Simulation summary

G0W0@r²SCAN, before the exciton gives Na3Mg2PBr4 (R-3m) a calculated QP gap Eg (G₀W₀, no e–h interaction) of 4.13 eV.
r²SCAN+rVV10 predicts that CuPt-ordered InSb₀.₅As₀.₅ (R3m, #160) has an enthalpy of formation of -0.25 eV per atom.
spin-polarised G0W0@HSE06 (with PBE+U's spin-orbit coupling added) predicts that Ag₃Mn₂F₇ (Cm, #8) (start: HSE06) has an Eg (HSE06+G0W0+SOC) of 4.01 eV and a splitting between majority- and minority-spin CBMs (HSE06-based G0W0, SOC included) of 0.00 eV.
r²SCAN+rVV10 fit to orders predicts that MnFe₂Cl₇ (P1̄, #2) (transition: Curie) has a Curie-Weiss temperature from energy mapping of -189 K.
r²SCAN+rVV10 predicts that calcium-intercalated graphite (CaC₆) has a net spin moment of 0.00 μB per atom.
TASK gives BaHgO₂ (P6₃/mmc, #194) a calculated difference between the minimum direct gap and the fundamental gap with the TASK functional of 0.50 eV.
PBE predicts that tin disulfide (P6₃mc, #186) has a calculated minimum direct band gap of 1.74 eV. Measurements on SnS2 (CdI2 type, P-3m1) find a smallest direct gap of 2.88 eV (single crystal, forbidden direct transitions, optical absorption).
r²SCAN+U gives LiFeMo₂O₈ (C2/m, #12) a net spin moment of 0.00 μB per atom.